* Si(100)(2×1) with 0.5 ML OH and 0.5 ML H paired on each dimer, with OH confined to one side of the row, Cl atom (bonded to Al; one of 2 alike) of intact adsorbed AlMeCl2, θ = 0.85 nm⁻²: r2SCAN+rVV10 (remark: the surface is metastable, as it has a lower form) length of the Cl–Al bond 2.14 Å, height h above the top non-H atom of the adsorbate-free slab 0.6 Å
* AlN(10-10), with one NH2 on each top Al and one H on each top N, Cl atom (bonded to Al) of intact adsorbed AlCl3, coverage 1.08 per nm²: r2SCAN+rVV10 length of the Cl–Al bond 2.13 Å, height h above the top non-H atom of the adsorbate-free slab 3.3 Å
* uncovered (111) face of aluminum, Cl atom (bonded to Al of the surface) of the adsorbed product of the step WCl5 → WCl4* + Cl*, θ = 0.91 nm⁻²: r2SCAN+rVV10 (remark: the product may have lower forms) Cl–Al(surf) bond length 2.18 Å, height h above the top non-H atom of the adsorbate-free slab 2.5 Å
* clean monoclinic ZrO$_{2}$($\bar{1}$11) slab, Cl atom (bonded to Al) of intact adsorbed AlCl3, θ = 0.75 nm⁻²: r2SCAN+rVV10 (remark: at best metastable, as a reacted form is lower) length of the Cl–Al bond 2.10 Å, height h above the top non-H atom of the adsorbate-free slab 3.1 Å